Calculated properties

Task: estimate the r²SCAN result for Cu5NiPd6 (space group Cmmm, No. 65).
Answer: plasma energy 5.18 eV, Fermi-surface rms average of vF 6.70 ×10⁵ m/s, ρ0λ product 14.1 ×10⁻¹⁶ Ω m², lowest free-carrier plasma energy 4.90 eV, maximum plasma frequency 5.41 eV and ρ × λ (best axis) 12.8 ×10⁻¹⁶ Ω m²

Q: What does r²SCAN give for Ga2LaY3 (space group Pmc21, No. 26)?
A: The plasma energy is 1.50 eV, the Fermi-surface rms average of vF is 2.01 ×10⁵ m/s, the ρ0λ product is 48.7 ×10⁻¹⁶ Ω m², the lowest free-carrier plasma energy is 1.29 eV, the maximum plasma frequency is 1.77 eV and the ρ × λ (best axis) is 37.0 ×10⁻¹⁶ Ω m².

Task: estimate the r²SCAN result for Sc2IrPd (space group Fm-3m).
Answer: plasma energy 5.82 eV, Fermi-surface rms average of vF 6.79 ×10⁵ m/s and ρ0λ product 10.1 ×10⁻¹⁶ Ω m²

Task: estimate the r²SCAN result for AgCu2Ga2Sc (space group P-3m1, No. 164).
Answer: plasma energy 5.40 eV, Fermi-surface rms average of vF 6.27 ×10⁵ m/s, ρ0λ product 11.4 ×10⁻¹⁶ Ω m², lowest free-carrier plasma energy 5.21 eV, maximum plasma frequency 5.76 eV and ρ × λ (best axis) 11.2 ×10⁻¹⁶ Ω m²

Q: What does r²SCAN give for Cd3F12Rb2Sc (space group R-3m, No. 166)?
A: The plasma energy is 0.43 eV, the Fermi-surface rms average of vF is 1.17 ×10⁵ m/s, the ρ0λ product is 327 ×10⁻¹⁶ Ω m², the lowest free-carrier plasma energy is 0.10 eV, the maximum plasma frequency is 0.53 eV and the ρ × λ (best axis) is 222 ×10⁻¹⁶ Ω m².

Q: What does r²SCAN give for AsGa3Pt4Sr2 (space group P-4m2, No. 115)?
A: The plasma energy is 4.14 eV, the Fermi-surface rms average of vF is 5.91 ×10⁵ m/s, the ρ0λ product is 17.9 ×10⁻¹⁶ Ω m², the lowest free-carrier plasma energy is 2.17 eV, the maximum plasma frequency is 4.83 eV and the ρ × λ (best axis) is 13.5 ×10⁻¹⁶ Ω m².

Q: What does r²SCAN give for AgAu6Zn2 (space group P-62m, No. 189)?
A: The plasma energy is 6.73 eV, the Fermi-surface rms average of vF is 10.1 ×10⁵ m/s, the ρ0λ product is 12.1 ×10⁻¹⁶ Ω m², the lowest free-carrier plasma energy is 6.56 eV, the maximum plasma frequency is 7.05 eV and the ρ × λ (best axis) is 9.88 ×10⁻¹⁶ Ω m².

Task: estimate the r²SCAN result for Ga2PdRhSc4 (space group R-3m, No. 166).
Answer: plasma energy 4.78 eV, Fermi-surface rms average of vF 5.42 ×10⁵ m/s, ρ0λ product 12.0 ×10⁻¹⁶ Ω m², lowest free-carrier plasma energy 4.64 eV, maximum plasma frequency 4.85 eV and ρ × λ (best axis) 11.7 ×10⁻¹⁶ Ω m²

Q: What does r²SCAN give for Sr3ScIn12 (space group P4/mmm)?
A: The plasma energy is 5.34 eV, the Fermi-surface rms average of vF is 7.99 ×10⁵ m/s, the ρ0λ product is 14.7 ×10⁻¹⁶ Ω m², the lowest free-carrier plasma energy is 4.97 eV, the maximum plasma frequency is 5.52 eV and the ρ × λ (best axis) is 13.9 ×10⁻¹⁶ Ω m².

Q: What does r²SCAN give for Cr5RaSe8 (space group C2/m, No. 12)?
A: The plasma energy is 1.03 eV, the Fermi-surface rms average of vF is 1.62 ×10⁵ m/s, the ρ0λ product is 80.9 ×10⁻¹⁶ Ω m², the lowest free-carrier plasma energy is 0.76 eV, the maximum plasma frequency is 1.36 eV and the ρ × λ (best axis) is 50.0 ×10⁻¹⁶ Ω m².

Task: estimate the r²SCAN result for GeYZn (space group P63/mmc, No. 194).
Answer: plasma energy 2.62 eV, Fermi-surface rms average of vF 5.51 ×10⁵ m/s, ρ0λ product 41.0 ×10⁻¹⁶ Ω m², lowest free-carrier plasma energy 1.81 eV, maximum plasma frequency 2.95 eV and ρ × λ (best axis) 33.0 ×10⁻¹⁶ Ω m²

Task: estimate the r²SCAN result for LaPt4Bi (space group F-43m).
Answer: plasma energy 2.92 eV, Fermi-surface rms average of vF 4.24 ×10⁵ m/s and ρ0λ product 27.6 ×10⁻¹⁶ Ω m²